With r2SCAN, we obtain for Y<sub>2</sub>NF in No. 166 an energy of formation of -2.20 eV/atom.
With PBEsol, we obtain for CaEr<sub>3</sub>Co<sub>7</sub>Si<sub>7</sub> in No. 129 (remark: 4f moments left out) a net moment of 0.00 μB/atom.
Calculations on LiGaAl<sub>2</sub>O<sub>2</sub>N<sub>2</sub> in No. 4 with HSE06 yield an energy of formation of -1.90 eV/atom.
With r2SCAN, we obtain for CsLi3I4 in Cmcm a bulk modulus of 15 GPa.
With r2SCAN, we obtain for Ag3PaO4 in C2/m an energy of formation of -1.65 eV/atom.
Calculations on BiTa<sub>3</sub>Te<sub>5</sub> in No. 8 with r2SCAN+D4 yield a shear modulus of 22 GPa and a Young's modulus of 56 GPa.
With r2SCAN, of the electrons alone, at long wavelengths, we obtain for Ba<sub>2</sub>ThZrO<sub>6</sub> in No. 14 a birefringence of 0.021 and a refractive index of 2.057.
Calculations on the (010) surface plane of Ni<sub>8</sub>RhGa in No. 65 with RPBE yield an adsorption energy of O by RPBE of 0.10 eV, an adsorption energy of OH by RPBE of -0.12 eV and an adsorption energy of O less that of OH by RPBE of 0.23 eV.
With r2SCAN, we obtain for ErNiAl in No. 189 an energy of formation of -0.64 eV/atom.
Calculations on TiIr<sub>4</sub>Ga<sub>3</sub> in No. 229 with r2SCAN yield a density of 15.12 g/cm³, an energy above competing phases of 80 meV/atom, a cohesive energy of 5.80 eV/atom and a states at Fermi level of 0.62 per eV per atom.
With r2SCAN, we obtain for ordered Sc<sub>2</sub>Te<sub>0.5</sub>S<sub>2.5</sub> in No. 5 a bulk modulus of 79 GPa.
Calculations on In<sub>3</sub>Te<sub>2</sub> in No. 166 with r2SCAN+rVV10 yield a shear modulus of 20 GPa and a Young's modulus of 51 GPa.